r2SCAN+rVV10 gives m-ZrO2 (space group P21/c) with substitutional La at 3.12% and Ga at 3.12% of cation sites plus charge-compensating vacancies at 1.56% of O sites (σ = 0, single SQS configuration, Zr30LaGaO63) a crystallographic density of 5.826 g/cm3 and an effective polar vibrational mode frequency of 337 cm^-1.
rev-vdW-DF2 predicts that solid Cu(C9H27Si4)(C5H8N2) (C9H27Si4 has SMILES C[Si](C)(C)[Si-]([Si](C)(C)C)[Si](C)(C)C, C5H8N2 has SMILES Cn1[c-][n+](C)cc1) (molecular solid, space group: C2/c, formula units per primitive cell: 4) has a dens. of 1.175 g/cm3 and a unique-axis cell parameter of 8.624 Å.
r2SCAN+rVV10 predicts that tetragonal P42/nmc ZrO2 with Sn substituting 12.5% of the cations (σ = 0, single SQS configuration, Zr28Sn4O64) has a crystallographic density of 6.192 g/cm3 and an effective polar vibrational mode frequency of 178 cm^-1.
r2SCAN+rVV10 gives monoclinic (P21/c) HfO2 with Ba on 6.25% of the cation sites and Mo on 6.25% of the cation sites (stress-free, one quasi-random Hf28Ba2Mo2O64 cell) a crystallographic density of 9.430 g/cm3 and an effective polar vibrational mode frequency of 293 cm^-1.
r2SCAN+rVV10 predicts that w-Al0.75Sc0.25N:Ga with Ga at 16.7% of cation sites ((0001) film, equibiaxial strain +2%, one SQS realization, cell contents Al28Sc12Ga8N48) has a crystallographic density of 3.762 g/cm3, an effective polar phonon frequency for E ⊥ c of 582 cm^-1 and an effective polar phonon frequency along c of 475 cm^-1.
r2SCAN+rVV10 gives wurtzite GaN alloyed with Zn and Ta at 16.7% and 8.33% of the cation sites, respectively (σ = 0, single SQS configuration, Ga36Zn8Ta4N48) a crystallographic density of 6.582 g/cm3, an effective polar phonon frequency for E ⊥ c of 524 cm^-1 and an effective polar phonon frequency along c of 502 cm^-1.
r2SCAN+rVV10 gives Hf0.5Zr0.5O2 in the tetragonal P42/nmc structure with Y replacing 12.5% of the cations, charge-balanced by vacancies on 3.12% of the O sites (εxx = εyy = -2% referred to the polar phase's (111) plane, this phase's own lowest-energy orientation, one SQS realization, Hf14Zr14Y4O62) a crystallographic density of 7.984 g/cm3 and an effective polar vibrational mode frequency of 230 cm^-1.
r2SCAN+rVV10 predicts that HfO2 in the tetragonal P42/nmc structure with Nb replacing 6.25% of the cations and N replacing 3.12% of the anions (σ = 0, single SQS configuration, Hf30Nb2O62N2) has a crystallographic density of 10.284 g/cm3.
r2SCAN+rVV10 gives a BPSG dielectric containing three boron and two phosphorus atoms per 14 silicon atoms (represented by Si28B6P4O75) (based on 5 structures with 113 atoms each) (remark: the glass is a bond-switching model) a density of 2.26 g/cm³.
r2SCAN+rVV10 gives tetragonal P42/nmc ZrO2 with Ce substituting 12.5% of the cations (εxx = εyy = -2% referred to the polar phase's (001) plane, this phase's own lowest-energy orientation, one SQS realization, Zr28Ce4O64) a crystallographic density of 6.282 g/cm3 and an effective polar vibrational mode frequency of 224 cm^-1.
rev-vdW-DF2 predicts that solid Mn2(C8H19N2)2(NEt2)2 (C8H19N2 has SMILES CC[N-]C(C)(C)CN(C)C) (molecular solid, space group: P-1, formula units per primitive cell: 2) (remark: the crystal's bond lengths may be wrong, to judge by measurements) has a dens. of 1.237 g/cm3.
r2SCAN+rVV10 predicts that w-AlN:Gd with Gd at 8.33% of cation sites ((0001) film, equibiaxial strain -2%, one SQS realization, cell contents Al44Gd4N48) has a crystallographic density of 4.041 g/cm3, an effective polar phonon frequency for E ⊥ c of 658 cm^-1 and an effective polar phonon frequency along c of 594 cm^-1.
r2SCAN+rVV10 gives polar o-ZrO2 with 3.12% of the cations replaced by Sr and 1.56% of the O sites left vacant as compensation ((111) film, equibiaxial strain +1%, one SQS realization, cell contents Zr31SrO63) a crystallographic density of 5.895 g/cm3 and an effective polar vibrational mode frequency of 291 cm^-1.
r2SCAN+rVV10 predicts that Si-doped monoclinic ZrO2 (P21/c, 12.5% of cation sites) with the dopants successively filling adjacent cation planes perpendicular to the a axis of the polar phase (fully relaxed Zr28Si4O64 supercell) (remark: the monoclinic phase is strongly distorted) has a crystallographic density of 5.571 g/cm3 and an effective polar vibrational mode frequency of 351 cm^-1.
rev-vdW-DF2 predicts that solid W(C5Me5)(CH2SiMe3)O2 (CH2SiMe3 has SMILES C[Si](C)(C)[CH2-]) (crystal of discrete molecules packed in Pnma, primitive cell of 4 f.u.) has a dens. of 1.822 g/cm3, a length of the shortest crystallographic axis of 9.302 Å, a second-longest unit-cell edge of 11.942 Å and a greatest of the three unit-cell edge lengths of 14.386 Å.
r2SCAN+rVV10 predicts that Sc,F-codoped monoclinic ZrO2 (P21/c) with Sc on 12.5% of cation sites and F on 6.25% of anion sites (σ = 0, single SQS configuration, Zr28Sc4O60F4) has a crystallographic density of 5.580 g/cm3 and an effective polar vibrational mode frequency of 351 cm^-1.